Computed values

PET-OMat, by classical dynamics run on SrDy3Si4 [P21/m], element: Si, temperature: 1200, vacancies: 2 (remark: perhaps an upper limit) finished: log10 Si self-diffusivity (or upper limit) in MD simulations with a universal machine-learned force field at T = 1200 K and 2% Si-site vacancy concentration = -8.05 cm²/s